Computed values

Pd5VTe (P4/mmm, No. 123); MACE-MPA-0 (machine-learned potential); shear modulus (Hill average): 43.01 GPa; Young's modulus (Hill average): 114.0 GPa; highest zone-centre vibration of the computed cell: 201.4 cm⁻¹; Poisson's ratio (Hill average): 0.326; longitudinal speed of sound in a polycrystal: 4.098 km/s; transverse speed of sound in a polycrystal: 2.083 km/s
Ca4N2HBr (R-3m, No. 166); PBEsol; shear modulus (Hill average): 39.87 GPa; Young's modulus (Hill average): 97.24 GPa; elastic constant C11: 134.1 GPa; elastic constant C12: 36.93 GPa; elastic constant C13: 25.53 GPa